{"formula": "ScAg2", "sg": "I4/mmm", "xc": "WC", "computed band gap [eV]": 0.00}
{"formula": "Ge₃Sn", "sg": "P3m1", "xc": "r2SCAN", "computed band gap [eV]": 0.00}
{"formula": "Lu₂Zn₁₇", "sg": "R3̄m", "case": "+2.4% (0001) biaxial strain, out-of-plane dimension fixed", "xc": "r2SCAN", "computed band gap [eV]": 0.00}
{"formula": "Fe₅Co₂Pt₂Ni", "sg": "P4/mmm", "case": "-2% uniaxial deformation along [110]", "xc": "PBEsol", "computed band gap [eV]": 0.00}
{"formula": "Al₂PCl", "sg": "Pmn2₁", "xc": "HSE06@PBE", "computed band gap [eV]": 1.19}
{"formula": "Pb₂SnTiO₆", "sg": "P4/mmm", "xc": "HSE06", "computed band gap [eV]": 3.01}
{"formula": "ZrVSiN", "sg": "R3m", "xc": "PBE", "computed band gap [eV]": 0.00}
{"formula": "antifluorite Li₂Se", "xc": "rSCAN", "computed band gap [eV]": 3.44}